First-principles data

GGA-PBEsol predicts that ordered AgCl₀.₈Br₀.₂ [C2/m, monoclinic] ((001) biaxial strain, ε = +1.5%) has a lattice constant a of 13.05 Å, a lattice constant b of 3.951 Å, a lattice constant c of 9.284 Å, a density of 6.061 g/cm³, a mean distance to the nearest neighbour of 2.693 Å and a shortest distance from Br to its first shell of neighbours of 2.767 Å.
GGA-PBE predicts that CuPt-ordered InP₀.₅As₀.₅ (pressure: 1 GPa) has a volume of 28 Å³ per atom.